First-principles data

orthorhombic Ga$_2$La$_6$Ge (space group Immm) | r²SCAN | number of 4p electrons per gallium atom in filled states 2.1 | normalized first moment of the occupied Ga 4p projected density of states about E$_F$ -1.23 eV | number of 4s electrons per germanium atom in filled states 1.4 | normalized first moment of the occupied Ge 4s projected density of states about E$_F$ -7.93 eV | number of 4p electrons per germanium atom in filled states 3.0 | normalized first moment of the occupied Ge 4p projected density of states about E$_F$ -1.83 eV
Ti2NbIn2 (space group C2/m) | r²SCAN | number of 5p electrons per indium atom in filled states 2.3 | normalized first moment of the occupied In 5p projected density of states about E$_F$ -2.80 eV
triclinic C$_{11}$H$_{10}$Cl$_2$CuIN$_2$S$_2$ (space group P$\bar{1}$) | r2SCAN+rVV10 | number of 3p electrons per chlorine atom in filled states 5.0 | occupied Cl 3p band centre relative to the VBM -4.61 eV
triclinic Am$_2$(C$_2$O$_4$)$_3$·6H$_2$O (space group P$\bar{1}$) | r2SCAN+rVV10 | number of 6d electrons per americium atom in filled states 1.1 | occupied Am 6d band centre relative to the VBM -5.80 eV | number of 5f electrons per americium atom in filled states 6.1 | occupied Am 5f band centre relative to the VBM -0.57 eV | number of 1s electrons per hydrogen atom in filled states 0.4 | occupied H 1s band centre relative to the VBM -8.58 eV